DFT results

| Formula | Symmetry | System | Method | Remark | Result |
|---|---|---|---|---|---|
| exchange reaction Nb(CH3)2F3(g) + Al(CH3)3(g) → Nb(CH3)3F2(g) + Al(CH3)2F(g) | - | - | ωB97X-D3(BJ) | - | reaction entropy at 298 K and 1 bar 8.2 J/(mol K); zero-point contribution to the reaction enthalpy -0.7 kJ/mol |
| TiN(111) capped by a complete O layer occupying the sites the next N layer would take, one O in three bearing H | - | band of the symmetric Si-C stretch of CH3 bonded to Si (one mode per cell) at the reacting site after the step O-H* + SiMe3(NMe2) → O-SiMe3* + HNMe2, lateral cell size 0.9 nm² | GGA-PBEsol | such values missed their lab check in r2SCAN+rVV10; an idealized termination; the product may have lower forms | harmonic wavenumber 617 cm-1 |
| F(ads) on HfN(100), Hf/N-terminated | - | - | detailed balance with unit sticking on optB88-vdW//rev-vdW-DF2 | the same calculation in rev-vdW-DF2 missed its lab check on binding energies | log10 of the desorption rate constant in s⁻¹ (200 °C) -53.0; log10 of the desorption rate constant in s⁻¹ (300 °C) -41.2; log10 of the desorption rate constant in s⁻¹ (400 °C) -33.0 |
| Zr–O bond cleavage in Zr(OH)F2-OZr(OH)3 (a cluster model of ZrO2) by HF in aqueous solution | - | 3 additional explicit water molecules, 1 M etchant, pathway in which the metal first binds the incoming group | ωB97M-V/C-PCM//B3LYP-D4 | this method missed its lab check; the change with temperature is unreliable; the metal has fewer neighbors than in many solids, so may react far more easily than its film; the metal may hold too few waters; ωB97M-V's barriers on metals are below measured ones; forms with a further bridge, which can be much lower, were left out | log10 of the Eyring rate per bond in s⁻¹ (80 °C, 1 mol/L of etchant) 3.2 |
| the gas-phase silylation RuCl4 + SiH2Cl2 → Ru(SiHCl2)Cl3 + HCl | - | - | ωB97X-D3(BJ) | a ground state's spin is unsure | reaction entropy at 298 K and 1 bar 3.4 J/(mol K); zero-point contribution to the reaction enthalpy -4.2 kJ/mol |
| CH3CHCH2(a) → CH3CHCH(a) + H(a) on the Si-terminated (110) face of Mo5Si3 | - | - | optB88-vdW//rev-vdW-DF2 | the same calculation in rev-vdW-DF2 missed its lab check | activation barrier from the adsorbed reactant 0.82 eV; energy of the transition state relative to the gas-phase reactant -0.57 eV |
| substitutional fluorine impurity (F_O) in amorphous In-Ga-Zn-O of composition In:Ga:Zn = 1:4:1 | - | O site, originally CN = 3 with r(O–Ga) = 1.81, 1.91 Å and r(O–In) = 2.12 Å | r²SCAN | a learned potential made the glass; not checked against measurements; one site in one model | Fermi level, counted upwards from the conduction band minimum, at which the ion takes two electrons and parts into a neutral O vacancy and a distant ion (charge +1) 0.80 eV |
| β-Ga2O3 | C2/m | Cl on O's site next to Fe on Ga's site, in its lowest form at each charge | DD-r2SCAN | the supercell may bias an open shell's anisotropy; not checked against measurements | lowest principal value of the elastic dipole (positive if it expands the crystal) (charge 0) 14.5 eV; middle principal value of the elastic dipole (positive if it expands the crystal) (charge 0) 17.3 eV; highest principal value of the elastic dipole (positive if it expands the crystal) (charge 0) 20.2 eV |